| formula | space group | system | theory | result |
|---|---|---|---|---|
| (010)-oriented orthorhombic Fe-Co compound Fe3Co surface | Cmcm | top layer Fe3Co, then Fe3Co | DFT-r2SCAN | surface energy γ 2.6 J m-2 |
| tetragonal UNI | P4/nmm | - | r²SCAN+rVV10 | net magnetisation M of the isolated layer 2 μB per formula unit; vertical distance between the top and bottom atoms of a layer 6.25 Å; relaxation strain of the exfoliated layer 0.0 %; d_interlayer (bulk) 9.42 Å; closest interlayer contact distance 4.22 Å |